DFT-r2SCAN run on Pt2 Sc1 Si1 (131) [Cmcm, #63] finished: workfunction = 4.3 eV
DFT-r2SCAN run on Pt4Si [P4/nmm], (113) surface finished: workfunction = 5.5 eV